First-principles data

Crystal  Symmetry  Functional  Result
L10 MnPd  P4/mmm, No. 123  r2SCAN meta-GGA  formation enthalpy -0.55 eV atom⁻¹
Ti4NbTe8  C2/m, No. 12  r²SCAN+rVV10  ρ 6.39 g/cm3; energy above the convex hull of competing phases 28 meV atom⁻¹; E_coh 4.35 eV atom⁻¹; DOS at EF 0.38 per eV per atom